r2SCAN meta-GGA predicts that monoclinic Sn2In5Ca4 [P2/m] has a total DOS at the Fermi energy calculated with SOC of 0.50 per eV per atom.

r2SCAN+U gives monoclinic Ni2PbTl2O6 [C2/m] a total DOS at the Fermi energy calculated with SOC of 0.27 per eV per atom.

r2SCAN meta-GGA gives orthorhombic Zn5Au3Sr2 [Ibam] a total DOS at the Fermi energy calculated with SOC of 0.43 per eV per atom.

r2SCAN meta-GGA predicts that orthorhombic Pt2Ca2Sr [Cmc21] has a total DOS at the Fermi energy calculated with SOC of 0.23 per eV per atom.